DFT results

## ordered Mg0.5Zn0.5O (space group Pmc21), Ag_Mg, 1 in 8
HSEsol results
calculated width of the largest electronic gap close to EF: 1.801 eV
calculated gap between the highest occupied and lowest unoccupied levels: 1.214 eV
net spin magnetisation per cell: 1 Bohr magnetons
highest spin magnetic moment among all atomic sites: 0.385 Bohr magnetons
lab value: Mg0.5Zn0.5O (alloy): band gap = 4.5 eV (film, metastable solid solution)

## SnGeSTe (space group R3m), (11-20) surface, 4.2 Å film
r²SCAN results
electron affinity (EA): 3.78 eV